Simulation summary

## hafnium oxynitride glass (HfO0.819N0.787)
r2SCAN+rVV10 results
remark: a learned potential made the glass
mean Born effective charge of hafnium: 4.91 e
mean Born effective charge of nitrogen: -3.36 e
mean Born effective charge of oxygen: -2.76 e

## Sn0.74Si0.26Ox glass
r2SCAN+rVV10 results
remark: a learned potential made the glass
mean Born effective charge of oxygen: -1.93 e
mean Born effective charge of silicon: 3.44 e
mean Born effective charge of tin: 3.99 e

## Si0.35Al0.28B0.2Mg0.17O1.59 glass
r2SCAN+rVV10 results
remark: a learned potential made the glass
mean Born effective charge of aluminum: 2.70 e
mean Born effective charge of boron: 2.16 e
mean Born effective charge of magnesium: 2.04 e
mean Born effective charge of oxygen: -1.65 e
mean Born effective charge of silicon: 3.12 e

## Si0.71Sr0.19La0.1O1.76 glass
r2SCAN+rVV10 results
remark: a learned potential made the glass
mean Born effective charge of lanthanum: 3.82 e
mean Born effective charge of oxygen: -1.76 e
mean Born effective charge of silicon: 3.16 e
mean Born effective charge of strontium: 2.46 e

## S0.73As0.19Te0.08 glass
r2SCAN+rVV10 results
remark: a learned potential made the glass
mean Born effective charge of arsenic: 1.87 e
mean Born effective charge of sulfur: -0.63 e
mean Born effective charge of tellurium: 1.48 e

## a-(Ta₂O₅)₀.₅₈₇(ZrO₂)₀.₄₁₃
r2SCAN+rVV10 results
remark: a learned potential made the glass
mean Born effective charge of oxygen: -2.53 e
mean Born effective charge of tantalum: 6.19 e
mean Born effective charge of zirconium: 5.46 e

## amorphous Sn46Ga34In20 oxide
r2SCAN+rVV10 results
remark: a learned potential made the glass
mean Born effective charge of gallium: 3.07 e
mean Born effective charge of indium: 3.34 e
mean Born effective charge of oxygen: -2.06 e
mean Born effective charge of tin: 4.04 e

## Se0.6As0.28In0.12 glass
r2SCAN+rVV10 results
remark: a learned potential made the glass
mean Born effective charge of arsenic: 1.96 e
mean Born effective charge of indium: 3.13 e
mean Born effective charge of selenium: -1.54 e

## SiBNH glass (atomic ratio Si:B:N:H = 10:52:21:17, mass density 1.729 g cm⁻³)
r2SCAN+rVV10 results
remark: a learned potential made the glass
mean Born effective charge of boron: 0.62 e
mean Born effective charge of hydrogen: -0.25 e
mean Born effective charge of nitrogen: -2.23 e
mean Born effective charge of silicon: 1.73 e

## silicon calcium oxynitride glass (Si0.81Ca0.19O1.455N0.237)
r2SCAN+rVV10 results
remark: a learned potential made the glass
mean Born effective charge of calcium: 2.36 e
mean Born effective charge of nitrogen: -2.03 e
mean Born effective charge of oxygen: -1.73 e
mean Born effective charge of silicon: 3.16 e

## Ta0.52Ba0.19Ti0.17Zr0.12O2.07 glass
r2SCAN+rVV10 results
remark: a learned potential made the glass
mean Born effective charge of barium: 2.91 e
mean Born effective charge of oxygen: -2.41 e
mean Born effective charge of tantalum: 5.79 e
mean Born effective charge of titanium: 4.70 e
mean Born effective charge of zirconium: 5.25 e

## amorphous Hf81Al19 oxide
r2SCAN+rVV10 results
remark: a learned potential made the glass
mean Born effective charge of aluminum: 3.06 e
mean Born effective charge of hafnium: 4.93 e
mean Born effective charge of oxygen: -2.40 e

## Ge0.45Se0.38As0.17 glass
r2SCAN+rVV10 results
remark: a learned potential made the glass
mean Born effective charge of arsenic: -0.61 e
mean Born effective charge of germanium: 1.79 e
mean Born effective charge of selenium: -1.86 e

## amorphous Zn58Ga22W20 oxide
r2SCAN+rVV10 results
remark: a learned potential made the glass
mean Born effective charge of gallium: 2.94 e
mean Born effective charge of oxygen: -1.93 e
mean Born effective charge of tungsten: 4.96 e
mean Born effective charge of zinc: 2.19 e

## aluminum hafnium oxynitride glass (Al0.8Hf0.2O0.64N0.64)
r2SCAN+rVV10 results
remark: a learned potential made the glass
mean Born effective charge of aluminum: 2.73 e
mean Born effective charge of hafnium: 4.40 e
mean Born effective charge of nitrogen: -2.56 e
mean Born effective charge of oxygen: -2.20 e

## Te0.67Ga0.19Ge0.14 glass
r2SCAN+rVV10 results
remark: a learned potential made the glass
mean Born effective charge of gallium: 2.33 e
mean Born effective charge of germanium: 2.11 e
mean Born effective charge of tellurium: -1.12 e

## Si0.68Ca0.32O1.68 glass
r2SCAN+rVV10 results
remark: a learned potential made the glass
mean Born effective charge of calcium: 2.34 e
mean Born effective charge of oxygen: -1.72 e
mean Born effective charge of silicon: 3.14 e

## Si0.5Ba0.25P0.25O1.88 glass
r2SCAN+rVV10 results
remark: a learned potential made the glass
mean Born effective charge of barium: 2.64 e
mean Born effective charge of oxygen: -1.66 e
mean Born effective charge of phosphorus: 3.37 e
mean Born effective charge of silicon: 3.20 e

## hafnium lutetium silicon oxynitride glass (Hf0.85Lu0.09Si0.06O0.782N0.782)
r2SCAN+rVV10 results
remark: a learned potential made the glass
mean Born effective charge of hafnium: 4.80 e
mean Born effective charge of lutetium: 3.69 e
mean Born effective charge of nitrogen: -3.26 e
mean Born effective charge of oxygen: -2.65 e
mean Born effective charge of silicon: 3.45 e

## amorphous Sn61In39 oxide
r2SCAN+rVV10 results
remark: a learned potential made the glass
mean Born effective charge of indium: 3.39 e
mean Born effective charge of oxygen: -2.11 e
mean Born effective charge of tin: 4.09 e

## Se0.39S0.33Ge0.28 glass
r2SCAN+rVV10 results
remark: a learned potential made the glass
mean Born effective charge of germanium: 2.41 e
mean Born effective charge of sulfur: -1.21 e
mean Born effective charge of selenium: -0.71 e

## Si0.53Zn0.18B0.16Al0.13O1.68 glass
r2SCAN+rVV10 results
remark: a learned potential made the glass
mean Born effective charge of aluminum: 2.71 e
mean Born effective charge of boron: 2.14 e
mean Born effective charge of oxygen: -1.64 e
mean Born effective charge of silicon: 3.18 e
mean Born effective charge of zinc: 2.01 e

## Se0.43Si0.32Ge0.25 glass
r2SCAN+rVV10 results
remark: a learned potential made the glass
mean Born effective charge of germanium: 0.90 e
mean Born effective charge of selenium: -1.58 e
mean Born effective charge of silicon: 1.42 e

## zirconium hafnium oxide glass (Zr0.53Hf0.47O2)
r2SCAN+rVV10 results
remark: a learned potential made the glass
mean Born effective charge of hafnium: 5.04 e
mean Born effective charge of oxygen: -2.54 e
mean Born effective charge of zirconium: 5.13 e

## In0.42Sn0.27Ge0.18Si0.13O1.79 glass
r2SCAN+rVV10 results
remark: a learned potential made the glass
mean Born effective charge of germanium: 3.50 e
mean Born effective charge of indium: 3.34 e
mean Born effective charge of oxygen: -1.99 e
mean Born effective charge of silicon: 3.37 e
mean Born effective charge of tin: 4.01 e

## Si0.5Na0.35Li0.15O1.25 glass
r2SCAN+rVV10 results
remark: a learned potential made the glass
mean Born effective charge of lithium: 1.00 e
mean Born effective charge of sodium: 1.06 e
mean Born effective charge of oxygen: -1.59 e
mean Born effective charge of silicon: 2.92 e

## aluminum boron oxynitride glass (Al0.52B0.48O0.614N0.59)
r2SCAN+rVV10 results
remark: a learned potential made the glass
mean Born effective charge of aluminum: 2.75 e
mean Born effective charge of boron: 2.05 e
mean Born effective charge of nitrogen: -2.14 e
mean Born effective charge of oxygen: -1.87 e

## amorphous Hf60Si21Al19 oxide
r2SCAN+rVV10 results
remark: a learned potential made the glass
mean Born effective charge of aluminum: 2.94 e
mean Born effective charge of hafnium: 4.78 e
mean Born effective charge of oxygen: -2.19 e
mean Born effective charge of silicon: 3.45 e

## silicon boron oxynitride glass (Si0.79B0.21O1.175N0.48)
r2SCAN+rVV10 results
remark: a learned potential made the glass
mean Born effective charge of boron: 2.06 e
mean Born effective charge of nitrogen: -1.98 e
mean Born effective charge of oxygen: -1.72 e
mean Born effective charge of silicon: 3.23 e

## amorphous Al60La24Ca16 oxide
r2SCAN+rVV10 results
remark: a learned potential made the glass
mean Born effective charge of aluminum: 2.60 e
mean Born effective charge of calcium: 2.40 e
mean Born effective charge of lanthanum: 3.89 e
mean Born effective charge of oxygen: -2.02 e

## Se0.75Ge0.2Ga0.05 glass
r2SCAN+rVV10 results
remark: a learned potential made the glass
mean Born effective charge of gallium: 2.22 e
mean Born effective charge of germanium: 2.43 e
mean Born effective charge of selenium: -0.78 e

## silicon aluminum oxynitride glass (Si0.79Al0.21O1.219N0.451)
r2SCAN+rVV10 results
remark: a learned potential made the glass
mean Born effective charge of aluminum: 2.69 e
mean Born effective charge of nitrogen: -2.09 e
mean Born effective charge of oxygen: -1.75 e
mean Born effective charge of silicon: 3.17 e